DFT results

crystal & system & functional & remark & activation barrier from the separately adsorbed reactants [eV] \\
\hline
Al(CH3)3(a) + MoOF4(a) → Al(CH3)3F(a) + MoOF3(a) on a Mo(110) surface & - & optB88-vdW//rev-vdW-DF2 & the same calculation in rev-vdW-DF2 missed its lab check; the barrier may be too low, as DFT didn't follow the whole path & 0.28 \\
reaction Cu(hfac)(vtms)* + O* → Cu(CF3C(O)CC(CF3)O)(vtms)* + OH* on Cu(111) & hfac: hexafluoroacetylacetonate, vtms: vinyltrimethylsilane, SiC5H12 & r²SCAN+rVV10//rev-vdW-DF2 & the same calculation in rev-vdW-DF2 missed its lab check & 1.27 \\